{"compound": "Ba₃AlSb₃", "space_group": "Cmce, No. 64", "method": "r²SCAN + spin-orbit coupling", "remark": "The undoped crystal's own electrons and holes change the coefficient by 10 μV/K or more up to 10¹⁸ per cm³ at 600 K and up to 10¹⁹ at 900 K, and the second set's often at heavier doping and lower temperature too. Those values hang on the gap, and on giving electrons and holes the same relaxation time. r2SCAN usually makes a gap too narrow. HSE06 gives these bands a gap of 0.80 eV", "intrinsic σ/τ along c at 300 K [×10¹⁸ per Ω m s]": 1.2e-05, "intrinsic σ/τ along c at 600 K [×10¹⁸ per Ω m s]": 0.014, "intrinsic σ/τ along c at 900 K [×10¹⁸ per Ω m s]": 0.18}